Computed values

compound; space group; case; functional; result; experiment
KBaLaI6; Fdd2, no. 43; -; HSE06; calculated band gap 4.59 eV; -
Cs3NiO3; P21/m, no. 11; -; r2SCAN; "maximum on-site magnetic moment 1.66 μ_B; volume magnetization μ0M 0.00 T; E(lowest non-FM order) − E(FM) -2 meV per magnetic atom"; -
TlInZr2Te4; P-3m1; -; r2SCAN; mean atomic volume 30.7 Å3/atom; -
Sr2FeF6; Cmce, no. 64; -; PBE; mean atomic volume 15.9 Å3/atom; -
TlFeO3; Pnma; -; r2SCAN+U; calculated smallest direct gap 1.07 eV; -
Ca2GeSiN4; Pbca; -; r2SCAN; "ρ 3.88 g cm⁻³; formation energy with respect to competing phases 0 meV/atom; cohesive energy 5.10 eV atom⁻¹"; -
Sr2BiAlO6; R-3, no. 148; -; r2SCAN; mean atomic volume 12.5 Å3/atom; -
Tl2O; P-4m2, no. 115; -; rev-vdW-DF2; net spin moment 0.00 μB/atom; -
příbramite (CuSbSe2); Pnma, no. 62; -; an optimally tuned hybrid with spin-orbit coupling; calculated band gap 1.18 eV; band gap = 1.09 eV (approximate value)
CaThTe2; R3m, no. 160; -; HSEsol; formation enthalpy -1.54 eV atom⁻¹; -
Zr4CoNi; I422, no. 97; -; r2SCAN; incompressibility 112 GPa; -
BaPdGe2As; I4mm, no. 107; -; r2SCAN; formation enthalpy -0.66 eV atom⁻¹; -
Li6Si2O7; P-421m, no. 113; -; HSE06; calculated smallest direct gap 6.90 eV; -
NaCo2O4H; P-3m1, no. 164; -; r2SCAN; "ρ 5.08 g cm⁻³; formation energy with respect to competing phases 2 meV/atom; cohesive energy 4.44 eV atom⁻¹"; -
CrNiP4; P21212, no. 18; -; r2SCAN; "shear elastic modulus 75.5 GPa; Young modulus 188 GPa"; -
Y3Mg2CoSi3; Amm2, no. 38; -; r2SCAN; formation enthalpy -0.61 eV atom⁻¹; -
NiSeS; P213, no. 198; -; r2SCAN; formation enthalpy -0.36 eV atom⁻¹; -
CuMnF4; P-1, no. 2; -; r2SCAN; formation enthalpy -2.36 eV atom⁻¹; -
HfNbTc2; Fm-3m, no. 225; -; r2SCAN; "shear elastic modulus 95 GPa; Young modulus 250 GPa"; -
YMgCo2; Pmma, no. 51; -; r2SCAN; "maximum on-site magnetic moment 1.88 μ_B; volume magnetization μ0M 0.51 T; magnitude of the spin polarisation of the Fermi-level density of states 21 %; E(lowest non-FM order) − E(FM) 6 meV per magnetic atom"; -
MgZnTcO4; Imm2, no. 44; -; r2SCAN; formation enthalpy -2.06 eV atom⁻¹; -
NaFeSiF7; Imma, no. 74; -; r2SCAN; formation energy with respect to competing phases 21 meV/atom; -
ordered Ga0.5Al0.5Te; Cm, no. 8; gap: HSE06, wavelength: 589, thickness: 500; an independent-particle absorption spectrum (r2SCAN+rVV10, shifted to HSE06's gap); "calculated absorption onset relative to the band gap 0.39 eV; polarization anisotropy of the absorption onset 0.68 eV; optical absorption coefficient α at 589 nm 0.72 per μm; theoretical maximum solar cell efficiency for a film 500 nm thick 18.5 %; optical constant n at 589 nm 3.20; birefringence Δn at 589 nm 0.066"; -
AgCuO2; R-3m, no. 166; -; r2SCAN; "maximum on-site magnetic moment 0.98 μ_B; volume magnetization μ0M 0.00 T; E(lowest non-FM order) − E(FM) -10.5 meV per magnetic atom"; -